Nb2Au (I4/mcm, No. 140) by GGA-PBEsol => calculated VBM–CBM gap 0.00 eV
MgPt2Al (I4/mmm), (100) surface, 4.1 Å film by r2SCAN+rVV10 => calculated VBM–CBM gap 0.00 eV